{"formula": "bilayer of HfSSe (S-Hf-Se from the bottom) sliding from AbC AcB to AbC BaC stacking", "case": "stacking order: bottom → top, anions: uppercase", "xc": "LDA", "remark": "not checked against measurements", "peak interlayer shear stress (out of AbC BaC stacking) [MPa]": 279}
{"formula": "bilayer of GaSe-type GaInSe2 (Se-Ga-In-Se from the bottom) on SnSe2 sliding from AbC AccA to AbC BaaB stacking", "case": "atomic planes listed from the bottom, A/B/C for anions, layers strained to share one in-plane unit cell", "xc": "r2SCAN+rVV10", "remark": "not checked against measurements; the shear stress is rough", "peak interlayer shear stress (out of AbC AccA stacking) [MPa]": 295}
{"formula": "bilayer of GaSe-type GaInS2 (S-Ga-In-S from the bottom) on ZrS2 sliding from AbC AbbA to AbC BccB stacking", "case": "atomic planes listed from the bottom, A/B/C for anions, layers strained to share one in-plane unit cell", "xc": "LDA", "remark": "not checked against measurements", "peak interlayer shear stress (out of AbC AbbA stacking) [MPa]": 530}